[r2SCAN+rVV10 on rescaled r2SCAN geometries] Mo2C (molybdenum hemicarbide) in Pbcn, #60, one B atom captured by the C monovacancy, B neighboring 6 Mo, incl. C vacancy formation, μ_B from B2H6 with H2 as product, μ_C from pure C (remark: not checked against measurements): dissolution energy neglecting zero-point vibrations = 0.02 eV, solution energy E_sol with r²SCAN ZPE = -0.30 eV